Computed values

With r2SCAN, we obtain for an orthorhombic BeHg2Te3(100) slab (Cmc21) (6.5 Å thick film) an ionization potential (IP) of 5.40 eV.
Calculations on a monoclinic Zr2PtGe(010) slab (P21/m) (7.8 Å thick film) with MACE-MPA-0 (machine-learned potential) yield a surface energy σ of 1.63 J/m2.
Calculations on a trigonal SrMnTeO6(11-20) slab (P312) (10.2 Å thick film) with HSE12 yield a largest atomic spin magnetic moment of 2.773 μB.
With LDA, we obtain for a neutral tin-on-tellurium antisite defect (next to 2 Hg, 1 Pb and 3 Sn) in triclinic Pb2Sn3HgTe6 (P-1) (36-atom host supercell) a DOS near E_F (about ±0.4 eV) of 0.294 states/eV per atom.
With r2SCAN+D3(BJ), we obtain for monoclinic ordered Bi2Te0.5Se2.5 (Cm) an E_f of -0.39 eV per atom.
With vdW-DF-C09, we obtain for an eta-AuSn4(010) slab (Ccce) (5.9 Å thick film) (remark: doubtful: it includes the strain energy of another functional's geometry) a surface energy σ of 0.65 J/m2.
Calculations on rhombohedral Ca3Ni7Si2 (R-3m) with r2SCAN yield a lowest zone-center optical phonon frequency (negative if imaginary) of 118.3 1/cm.
With optPBE-vdW, we obtain for orthorhombic BaNiGe (Cmce) (remark: doubtful: it includes the strain energy of another functional's geometry) an E_f of -0.52 eV per atom.
Calculations on a scheelite-type LuVO4(101) slab (4.5 Å thick film) with r2SCAN+D3(BJ)-ATM (remark: doubtful: it includes the strain energy of another functional's geometry) yield a surface energy σ of 0.94 J/m2.
Calculations on a neutral vacant hafnium site (site 3 of 3) in rhombohedral Hf6C5 (R-3m) (33-atom simulation cell, C-rich chemical potentials) with TM (remark: doubtful: it includes the strain energy of another functional's geometry) yield a ΔE_f of 4.20 eV.
Calculations on tetragonal Y2Pt2Ga (P4/mbm) with r2SCAN yield a V/N of 21.1 A^3/atom.
With PET-OMat-S (machine-learned potential), we obtain for substitutional palladium on the nickel site (site 2 of 3) in orthorhombic CoNi5 (Cmmm) (1 in every 30 substituted) a ΔE_sub of 0.24 eV.
Calculations on a neutral P vacancy (site 6 of 6) in In2AlP3 (Pm) (24-atom cell) with PBEsol yield a computed gap between the highest occupied and lowest unoccupied levels of 0.000 eV.
Calculations on substitutional sulfur on the oxygen site (site 5 of 5) in orthorhombic PbZrO3 (Pbam) (1 in every 24 substituted) with MACE-MPA-0 (machine-learned potential) yield a ΔE_sub of 2.82 eV.
With mBEEF, we obtain for substitutional bismuth on the tin site in a sheet of TiNiSnS3 (1 in every 6 substituted) (remark: doubtful) a WF of 4.63 eV.
Calculations on a tetragonal RuPt5(110) slab (P4/mmm) (5.8 Å thick film) with r2SCAN yield a WF of 5.54 eV.